First-principles data

compound, case, method, remark, result
splitting of surface-bound HCOOH into surface-bound COOH and one H adatom on Mo(110) with C6H5C2H5 preadsorbed at an areal density of 1.7 nm⁻², "1.75 nm² cell, PhEt: ethylbenzene", r2SCAN+rVV10//rev-vdW-DF2, "the same calculation in rev-vdW-DF2 missed its lab check on clean surfaces' barriers; the barrier may be too high, as the path starts above the reactants' lowest state; the search may have missed a lower arrangement of the layer", "activation energy from the adsorbed reactant 0.42 eV; reverse barrier height, Eb,rev, from products at infinite separation on the surface 1.01 eV"
surface reaction cyclo[CH(O)CH2CH2CHCHCH2CH2CH](ads) → cyclo[CCH2CH2CH(O)CHCH2CH2CH](ads) + H(ads) on Ru(0001), -, rev-vdW-DF2, this method missed its lab check, activation energy from the adsorbed reactant 0.14 eV
dissociation of adsorbed CH3OH into adsorbed CH2OH and H on CO-precovered Rh(111) (9.9 CO per nm²), slab cell with a surface area of 1.01 nm², rev-vdW-DF2, "this method missed its lab check on clean surfaces' barriers; the barrier may be too high, as the path starts above the reactants' lowest state", "activation energy from the adsorbed reactant 0.93 eV; reverse barrier height, Eb,rev, from products at infinite separation on the surface 0.33 eV; ΔETS relative to the clean surface (gas-phase reference for both) 0.18 eV"
the reaction CH2CHCHC* → CHCHCHC* + H* on Ir(111), -, rev-vdW-DF2, this method missed its lab check, activation energy from the adsorbed reactant 0.49 eV